Computed values

Calculations on Au solute in Pt at 500 K with r²SCAN yield a segregation energy at the deepest site of -0.383 eV and a volume added per dissolved atom of 1.975 Å³.
With r²SCAN, we obtain for Tl solute in Pt at 750 K a segregation energy at the deepest site of -0.855 eV and a volume added per dissolved atom of 5.620 Å³.